## Hf2ZrCN2 (I4/mmm), Mo substituting for Zr (Mo_Zr), 1 out of 5
GGA-PBE results
N(E) within ~0.4 eV of EF: 0.256 states/eV per atom

## (11-20) ordered Ga0.5Al0.5As surface (P3m1), 6.1 Å thick layer
GGA-PBEsol results
CBM depth below vacuum: 4.42 eV